Calculated properties

r²SCAN+rVV10 predicts that the (100) surface of trifluoramine oxide (No. 205) has a surface energy of 0.1 J/m².
r²SCAN+rVV10 predicts that the (1-45) surface of (NO2)W2F13 (P-1) has a surface energy of 0.1 J/m².